{"formula": "CdPbF4", "sg": "P4/mmm", "xc": "DFT-PBE", "remark": "doubtful: the cell and its end members may not have kept one structure", "ΔE_mix vs. Fm-3m PbF2 and Fm-3m CdF2 [meV per atom]": 15.94}